Calculated properties

Formula; System; Theory; Remark; Result
amorphous organosilica (SiCOH) with a quarter of its siloxane linkages replaced by Si-CH2-Si (represented by Si32C16O48H32); reaction Si-C + H2O → Si-OH + H-C of one molecule with one Si-C bond, one bond selected for low ETS, r = 1.84 Å, θ(Si–C–X) = 105°/113°/122°, nearest neighbors of attacked Si: 2 O and 2 C, of leaving C: 2 H and 2 Si; PBE0-D3(BJ) on r²SCAN+rVV10 geometries; "not checked against measurements; the glass is a bond-switching model"; ΔE(free molecule + empty glass → pre-reaction complex) -0.38 eV
SiCl adsorbed on the mixed nickel/silicon-terminated (111) face of NiSi already covered with 3.5 chlorine atoms per square nanometer; periodic surface cell of 1.16 square nanometres; RPBE//rev-vdW-DF2; the same calculation in rev-vdW-DF2 missed its lab check on clean surfaces; "ΔE_form with SiH4, HCl and H2 gases as the energy reference -0.98 eV; E_ads − E_ads(clean surface), positive if weaker 0.42 eV"
hydroxylated α-Al2O3(0001) with 15.3 bridging OH/nm²; reaction O-H* + MoF6 → O-MoF5* + HF (first ligand exchange), 1.37 nm² simulation cell; transition-state theory on HSE06-D3(BJ)//r²SCAN+rVV10; r2SCAN+rVV10 missed its lab check on barriers; log10[k(100 °C)/s⁻¹], starting from an intermediate 11.8
bare C54-TiSi2(001); "surface Si atom (bonded to Si and 2 Ti, and to F and Mo of the adsorbate; 0.6 Å above the adsorbate-free surface's top heavy atom) beside intact adsorbed MoF6, coverage 0.64 per nm²"; RPBE ΔSCF on r²SCAN+rVV10 geometries; "its lab check passed, but had no case like this; the thin slab distorts; the surface is metastable, as it has a lower form; partly dissociated, with a bond stretched by over 18%; at best metastable, as a reacted form is lower; a bond of the surface opens"; "binding energy of the Si 2p3/2 photoemission line (zero at the Fermi level, calibrated using one measured line) 99.92 eV; binding energy offset of the silicon 2p3/2 photoemission peak from the substrate's own peak 0.84 eV"
hydrolytic cleavage of the Si-Si bond of SiH2(OH)-SiH3 in liquid water (cluster model for Si); 3 additional explicit water molecules, pure water, direct pathway without an adduct; DLPNO-CCSD(T)/CBS//B3LYP-D4 plus ωB97M-V/SMD solvation; this method missed its lab check; "Gibbs free energy of association of the separated reactants into the reactant complex at 25 °C 16.4 kJ/mol; G(TS1) − G(separated reactants) for Si–O formation, Si–Si cleavage and H transfer at 25 °C 114.3 kJ/mol; intermediate free energy referenced to the free reactants (bond broken, entering group bonded to the centre, 25 °C) 92.7 kJ/mol; G_rel of the product complex (25 °C, reference: infinitely separated reactants) -89.9 kJ/mol"
fourth intermediate in the aqueous cleavage of the Si-N bond of Si(NH2)2(OH)-N(SiH3)2 (a cluster model of silicon nitride) by water (helped by H3PO4); "3 further explicit waters, etchant at 1 mol/L, associative path; at this point: adduct"; ωB97M-V/SMD//B3LYP-D4; -; "WBI(Si–N_leaving) 0.61; partial charge on the central Si from IAO population analysis 1.75 e; IAO partial charge of the leaving nitrogen atom -1.32 e"
N substituting for O in an orthorhombic Hf0.5Zr0.5O2 stack between TiN(111) electrodes with 5.6 nm⁻² excess O; 6.3 Å from the surface atomic plane of the electrode at interface 1, on an orthorhombic Hf0.5Zr0.5O2 site coordinated to 2 Hf and 1 Zr, areal concentration 6.3×10¹³ cm⁻²; LAK; "one site in one model; the defect moves or rebonds away from this site; not checked against measurements"; formation energy with EF at the electrode Fermi level, relative to N2 and O2 molecules 2.35 eV
a-InGaO (In:Ga = 1:5); "Ga atom (with a share of the trapped electrons; neighbours O at 1.84, 1.87 and 1.93 Å; nearest metal Ga at 2.43 Å; 4.58 Å from the defect) at an O vacancy holding one H (charge -1; as H on metal; the missing O was bonded to 3 Ga; nearest metals Ga at 1.9 Å, Ga at 2.0 Å, Ga at 2.6 Å, Ga at 3.2 Å and Ga at 3.4 Å)"; LAK ΔSCF on r²SCAN geometries; "not checked against measurements; a learned potential made the glass; metals trap two of the electrons, and in HSE06 such forms are almost never as stable as charge +1; without the cell's charged background, about 0.2 eV higher per unit of positive charge"; ΔBE(Ga 2p) relative to the Ga mean in the defect-free film -0.34 eV
2H-WSe2; W-site Ir; DD-RSH-CAM; -; "nearest-neighbor Ir-Se distance (charge state +1) 2.44 angstrom; off-centre displacement of the Ir atom at charge +1 0.29 angstrom; nearest-neighbor Ir-Se distance (charge state 0) 2.45 angstrom; off-centre displacement of the Ir atom at charge 0 0.30 angstrom; nearest-neighbor Ir-Se distance (charge state -1) 2.40 angstrom; off-centre displacement of the Ir atom at charge -1 0.64 angstrom"
lanthanum-doped zinc blende Al0.83Sc0.17N, 16.7 at.% on the cation sublattice; stress-free, Al32Sc8La8N48 SQS supercell, one configuration; r²SCAN+rVV10; not checked against measurements; relative energy with respect to the wurtzite phase 68.8 meV per formula unit
Al2SiO5/GaN(0001); "N atom (bonded to 4 Ga at 1.93 to 1.95 Å; 1.6 Å into the GaN from the interface at the Ga face (0001) of GaN) in a stack"; HSE06 ΔSCF; "atoms' shifts narrowly missed their lab check; one small model of the interface"; N 1s binding energy shift relative to the average inside the GaN layer 0.12 eV
interstitial Al in amorphous Ni50Ta50; initially placed in the largest voids and relaxed, averaged over sites; PBEsol on r²SCAN geometries; "the same calculation in r2SCAN missed its lab check; a learned potential made the glass; single hops understate the barrier to diffusion"; Em of the easiest single hop 1.14 eV